Computed values

Task: estimate the r²SCAN result for the Th-Tc-Co compound Th₂Tc₃Co (C2/m).
Answer: net magnetic moment μ 0.0 Bohr magnetons per atom

Task: estimate the r²SCAN result for Ge2N (P-3m1).
Answer: net magnetic moment μ 0.0 Bohr magnetons per atom